Computed values

## orthorhombic scandium zirconium oxide (Sc<sub>2</sub>ZrO) [No. 65], (100) surface, 9.5 Å thick layer
DFT-r2SCAN results
workfunction: 3.52 eV

## tetragonal CaMgPt<sub>2</sub>Al intermetallic [No. 119], (100) surface, 6.1 Å thick layer
DFT-r2SCAN results
remark: doubtful
workfunction: 3.83 eV